Simulation summary

- HfSe₂ (hafnium diselenide) (space group P6₃/mmc, No. 194), ultrathin sheet, 4 layers thick: r²SCAN (remark: doubtful: the cell may not be fully relaxed) electron affinity 5.7 eV
- CuAl2-type NiZr₂, (101) surface, 10.2 Å thick film: GGA-PBEsol (remark: doubtful: it includes the strain energy of another functional's geometry) surface energy σ 2.0 J m⁻²
- VTeSe (space group P3m1, No. 156), ultrathin sheet, 1L: MACE-MPA-0 (machine-learned potential) (remark: doubtful: it includes the strain energy of another functional's geometry) formation energy per atom -0.5 eV atom⁻¹
- BiY₄SbS₃ (space group P-6m2, No. 187): GGA-PBEsol formation energy per atom -1.5 eV atom⁻¹